Calculated properties

r2SCAN meta-GGA run on CoMoB2 (Pnma, #62) finished: formation energy = -0.4 eV/atom